Simulation summary

## cluster of 5 Sb atoms on W(110) precovered with 0.5 ML of O at threefold sites in a (2×1) pattern, lowest-energy structure found, unreacted with the surface
r2SCAN+rVV10 results
remark: this method missed its lab check; a larger cell may hold a lower, longer shape; the flat form isn't level
E_(N−1) + E1 − EN (adsorbed clusters and isolated adatom): -0.12 eV

## adsorbed manganese cluster of 4 atoms on clean ZrN(100), lowest-energy structure found, unreacted with the surface
RPBE results
remark: the same calculation in r2SCAN+rVV10 missed its lab check; the program warned about an electronic state
E_(N−1) + E1 − EN (adsorbed clusters and isolated adatom): 1.07 eV